DFT results

The (010) surface of NbV2W3Mo6 (Cmmm) (4.7 Å film) was studied in PBEsol, where its WF equals 4.09 eV.
skippenite (Bi2Se2Te) (No. 166) was studied in r2SCAN+D3(BJ), where its lattice parameter along the a axis equals 4.236 Å and its c equals 29.93 Å. Experiment gives it a = 4.218, c = 29.24 Å (tetradymite type).
Within PBEsol, the (100) surface of CaZrP (P4/nmm) (18.5 Å film) is found to have an average DOS within approximately ±0.2 eV of the Fermi level of 0.576 states/eV per atom.
orthorhombic BeZnS2(010) (No. 31) (21.7-Å-thick slab) was studied in HLE17, where its E_vac − E_CBM equals 3.33 eV.
Bi substituting for Sb (3-fold site) in YSb4Te7 (P-3m1) (1 in 12) was studied in r2SCAN+D3(BJ), where its lattice parameter along the a axis equals 4.361 Å, its c equals 23.97 Å, its average distance from the dopant site to its 3 nearest neighbors equals 3.036 Å and its ΔV_atom/V_atom equals 0.445 %.
tetragonal HfZr4C5(110) (No. 139) (7.0-Å-thick slab) was studied in SG4, where its WF equals 3.71 eV.
hexagonal Co2PdNi(11-20) (No. 187) (6.4-Å-thick slab) was studied in EAM (force field), where its surface energy per unit area equals 1.93 J/m².
Ti2GaN MAX phase was studied in HSE03, where its average DOS within approximately ±0.4 eV of the Fermi level equals 0.341 states/eV per atom.
Within r2SCAN, hexagonal YSi2 is found to have an average DOS within approximately ±0.4 eV of the Fermi level of 0.501 states/eV per atom.
Within LDA, the (010) surface of Rb2AgCl7 (C2/m) (13.7 Å film) (remark: doubtful: it includes the strain energy of another functional's geometry) is found to have a surface energy per unit area of 0.24 J/m².
Within PBEsol, Ta substituting for Mo (site 3 of 3) in Mo5B2P (I4/mcm) (5% Ta) is found to have an average DOS within approximately ±0.4 eV of the Fermi level of 0.626 states/eV per atom.
A neutral P interstitial in triclinic In5AlP3As3 (No. 1) (24-atom host supercell) was studied in DD-r2SCANH (remark: doubtful: a missing or small moment may come from starting with too little spin, or none), where its calculated largest energy gap near the Fermi level equals 0.293 eV, its calculated energy separation between the highest filled and lowest empty states equals 0.000 eV, its net μ_spin per cell equals 0.000 μ_B and its maximum local spin moment equals 0.000 μ_B.